GaBNP (space group Pmc21); r2SCAN meta-GGA (remark: without LO-TO splitting); top zone-centre optical mode 859 1/cm